First-principles data

## barium hafnium telluride Ba2HfTe4 [#11], neutral Hf vacancy, 28 atoms/cell
PBEsol results
remark: doubtful
total spin magnetic moment of the cell: 0.214 μ_B
largest single-site spin moment (m_max): 0.088 μ_B

## cesium tin gallium fluoride CsSnGaF6 [#1], neutral F interstitial, 27 atoms/cell
PBEsol results
total spin magnetic moment of the cell: 1 μ_B

## Sb2Se2Te [#166], Pt incorporated on the Sb sublattice, 1 out of 26
PBEsol results
remark: doubtful
total spin magnetic moment of the cell: 0.480 μ_B
largest single-site spin moment (m_max): 0.094 μ_B

## lanthanum vanadium oxide LaVO4 [#14], Ca incorporated on the La sublattice, 1 out of 4
AM05 results
remark: doubtful
total spin magnetic moment of the cell: 0.232 μ_B
largest single-site spin moment (m_max): 0.154 μ_B

## Hg2CdSeO6 [#2], N incorporated on the O sublattice (site 1 of 6), 1 out of 24
mBEEF results
total spin magnetic moment of the cell: 0.999 μ_B
largest single-site spin moment (m_max): 0.588 μ_B

## β-Mg2Si, Nb incorporated on the Mg sublattice, 6.25% Nb-doped
LDA results
remark: doubtful
total spin magnetic moment of the cell: 0.474 μ_B
largest single-site spin moment (m_max): 0.098 μ_B

## BSiPN4 [R3], neutral N vacancy (3-fold site), 56-atom cell
r²SCAN results
total spin magnetic moment of the cell: 1 μ_B
largest single-site spin moment (m_max): 0.111 μ_B

## CaMoSiO5 [C2/c], Bi substituting for Si, 1 in 4
r²SCAN results
total spin magnetic moment of the cell: 7 μ_B
largest single-site spin moment (m_max): 1.111 μ_B

## ZrSn4S4Se6 [P3m1], P substituting for Se (site 4 of 6), 1 in 18
TM results
remark: doubtful: the moment doesn't fit the electron count, so bands are partly filled on this k-mesh
total spin magnetic moment of the cell: 0.760 μ_B
largest single-site spin moment (m_max): 0.108 μ_B

## BaO6Cl2 [#43], S incorporated on the Cl sublattice, 1 out of 8
PBEsol results
total spin magnetic moment of the cell: 1 μ_B
largest single-site spin moment (m_max): 0.145 μ_B

## magnesium molybdenum nitride Mg3MoN4 [#31], Ag incorporated on the Mg sublattice (site 1 of 2), 1 out of 12
TASK results
total spin magnetic moment of the cell: 1 μ_B
largest single-site spin moment (m_max): 0.251 μ_B

## barium molybdenum oxide Ba3MoO6 [#14], Cs incorporated on the Ba sublattice (6-fold site), 1 out of 12
r²SCAN results
total spin magnetic moment of the cell: 1 μ_B
largest single-site spin moment (m_max): 0.356 μ_B